DFT results

formula	case	method	remark	stable defect charge at EF − EV = 0, with EV that of In0.5Ga0.5As [e]	equilibrium charge state with EF at the conduction band edge of In0.5Ga0.5As [e]
missing O atom near the interface of Al2O3 on In0.5Ga0.5As(001) terminated by cations	0.8 Å into the amorphous Al2O3 from interface 2, the lower cation-terminated (001) face of In0.5Ga0.5As against Al2O3, at a site bonded to 1 Al + 1 Ga + 1 In	hybrid DFT (HSE06)	one site in one model; shallow levels aren't counted; includes a wider rearrangement of the stack; a lower structure may be missing	2	0.00